Computed values

compound & space group & system & method & remark & result \\
\hline
substrate-free alpha-Al2O3 film (R-3c corundum) with (10-10) orientation and 12 layers of cations & - & indexed on a 4.8 × 4.8 × 13.0 Å cell, in-plane lattice relaxed, with areas as cut, bare & r²SCAN+rVV10 & not checked against measurements & γ_surf (mean of both faces) 2.62 J m⁻²; energy relative to the bulk α (corundum, R-3c) phase 419.5 meV per cation; absolute vacuum-level difference between the two surfaces 0.00 eV \\
free-standing (112) slab of tetragonal (P42/nmc) ZrO2 with 8 cation layers & - & indexed on a 3.6 × 3.6 × 5.2 Å cell, with 1 H2O taken up on each face per 37 Å² cell & r²SCAN on r²SCAN+rVV10 geometries & the same calculation in r2SCAN+rVV10 missed its lab check; it may have no barrier to the lower form; only metastable & γ_surf (mean of both faces, relative to the crystal and free H2O at 0 K) 0.70 J m⁻²; total-energy change on adsorption per H2O added to the pristine slab (negative if stabilizing) -2.341 eV \\
freestanding (011)-oriented monoclinic Hf0.5Zr0.5O2 (P21/c) thin film with a thickness of 8 cation layers & - & Hf and Zr in alternate planes, with 1 × (O replaced by NH) on each face per 38 Å² cell & HSE06 on r²SCAN+rVV10 geometries & not checked against measurements & γ_surf (mean of both faces, relative to the crystal and free NH3 and H2O at 0 K) 1.96 J m⁻²; E_rel w.r.t. bulk monoclinic P21/c, NH3(g) and H2O(g) at 0 K 575.1 meV per cation; E_sub per O replaced by NH (referenced to the clean slab, NH3 consumed, H2O formed, negative if favored) 0.977 eV \\
substrate-free alpha-Ga2O3 film (R-3c corundum) with (11-20) orientation and 2 layers of cations & - & indexed on a 5.0 × 5.0 × 13.4 Å cell, bare & r²SCAN+rVV10 & not checked against measurements; it may have no barrier to the lower form; only metastable & γ_surf (mean of both faces) 1.87 J m⁻²; energy relative to the bulk β (C2/m) phase 1128.9 meV per cation; relative energy (vs. this slab's lowest-energy structure found) 235 meV per cation; absolute vacuum-level difference between the two surfaces 0.00 eV \\
a free-standing (001) film of 8 cation layers cut from tetragonal (P42/nmc) HfO2 & - & indexed on a 3.6 × 3.6 × 5.2 Å cell, with 2 H2O taken up on each face per 25 Å² cell & PBEsol on r²SCAN+rVV10 geometries & the same calculation in r2SCAN+rVV10 missed its lab check; it may have no barrier to the lower form; only metastable & γ_surf (mean of both faces, relative to the crystal and free H2O at 0 K) 0.08 J m⁻²; total-energy change on adsorption per H2O added to the pristine slab (negative if stabilizing) -1.082 eV \\
freestanding anatase-phase (I41/amd) TiO2 nanosheet with (001) faces and 6 cation layers & - & at -2% biaxial strain, bare & r²SCAN+rVV10 & not checked against measurements & γ_surf (mean of both faces, relative to the equally strained crystal) 1.28 J m⁻²; absolute vacuum-level difference between the two surfaces 0.00 eV \\
NiAl & Pm-3m & (4 3 -1) surface plane, unreconstructed, vicinal to (110) & RPBE on rescaled PBEsol geometries & not checked against measurements & γ_surf 1.61 J m⁻² \\
8-cation-layer free-standing (100) slab of NaCl-type MgO (Fm-3m) & - & 2×2 cell, with 1 NH3 taken up on each face per 35 Å² cell & r²SCAN on r²SCAN+rVV10 geometries & not checked against measurements & γ_surf (mean of both faces, relative to the crystal and free NH3 at 0 K) 0.87 J m⁻²; energy relative to the bulk rock salt (Fm-3m) phase and free NH3 at 0 K 119.0 meV per cation; total-energy change on adsorption per NH3 added to the pristine slab (negative if stabilizing) -0.496 eV \\
WSi2 & I4/mmm & (110) surface, axes: 3.2 × 3.2 × 7.9 Å & r²SCAN+rVV10//rev-vdW-DF2 & not checked against measurements & γ_surf 2.73 J m⁻² \\
PdAl & P213 & (110) surface plane, outer planes as cut: Pd/Pd/AlPd/Al at depths of 0.0/0.3/1.0/1.7 Å & r²SCAN+rVV10//rev-vdW-DF2 & not checked against measurements & γ_surf (at mid-range chemical potentials) 2.34 J m⁻² \\